compound  symmetry  system  theory  remark  result  observed
BN  Fmm2  2D sheet, 4-layer slab  HSE06@PBE  -  ionization potential 6.49 eV  -
WTaGeSi$_3$ (010)  Amm2  9.2 Å slab  GGA-PBEsol  -  density of states within about 0.2 eV of the Fermi level 0.578 states/eV per atom  -
GaAl$_2$P$_2$As (11$\bar{2}$0)  P3m1  7.8 Å slab  HSE06@PBE  -  ionization potential 5.89 eV  -
CdZn2O3  Imm2  In substituting for Zn, 1 in 10  LDA  doubtful: it includes the strain energy of another functional's geometry  substitution energy 0.25 eV  -
Ni$_2$Th  Fd$\bar{3}$m  neutral interstitial B (B$_{\mathrm{i}}$), 24-atom host supercell, Th-rich regime  LDA  doubtful: it includes the strain energy of another functional's geometry  formation energy -0.15 eV  -
1T-HfSe$_2$  P$\bar{3}$m1  2D sheet, 2-layer slab  GGA-PBE  -  computed band gap 0.36 eV  bulk HfSe2 (P-3m1): band gap 1.13 eV
InB3N2P2  P21/m  -  revPBE+D3  doubtful: it includes the strain energy of another functional's geometry  formation energy 0.05 eV/atom  -
ordered W$_{0.5}$Mo$_{0.5}$SSe  Cm  2D sheet, 1-layer  LDA  -  hole mass (harmonic mean over directions) 0.476 m_e  -